DFT results

- C8H6N2O2S4 in No. 2, at 1.5 gigapascals: r2SCAN+rVV10 average electron effective mass 0.83 m0
- Cl2HgNO3Rb in No. 194: DFT (PBEsol) average electron effective mass 1.04 m0
- Ge3SeSnTe3 in No. 160: HSE06 hybrid DFT average electron effective mass 0.21 m0
- BaBiNaO6Ti in No. 216, under biaxial strain of -0.5% in the (001) plane: SCAN+rVV10 (remark: doubtful) average electron effective mass 0.35 m0
- SiF2O3S2 in P3121: rev-vdW-DF2 average electron effective mass 1.65 m0
- AsRbZn in No. 194: r2SCAN meta-GGA average electron effective mass 0.08 m0
- O4SbV in No. 36: r2SCAN meta-GGA (remark: doubtful) average electron effective mass 2.27 m0
- MgNOY in No. 29: OFR2 average electron effective mass 0.27 m0
- Sc4In3N7 in I4/mmm, at 12 GPa: WC (remark: doubtful: the gap is so narrow that the bands may be inverted) average electron effective mass 0.27 m0
- CdSiO3 in P21/c, +1% uniaxial strain along [010]: r2SCAN meta-GGA average electron effective mass 0.39 m0
- AlGaS2Te in No. 25, strained +3% in shear between [100] and [001]: r2SCAN meta-GGA (remark: doubtful) average electron effective mass 0.54 m0
- PbS2Sn in No. 38, under biaxial strain of +1% in the (001) plane: rSCAN average electron effective mass 0.22 m0
- SSeTl in No. 14: TASK average electron effective mass 0.62 m0
- C4H10N2O4 in No. 19, -1.5% (001) biaxial strain, out-of-plane dimension fixed: r2SCAN+D3(BJ)-ATM average electron effective mass 3.17 m0
- C7H4NiO2S7 in No. 15, at 4 gigapascals: rVV10 average electron effective mass 2.07 m0
- Zn4SeSTe2 in Ama2: DFT (PBEsol) average electron effective mass 0.10 m0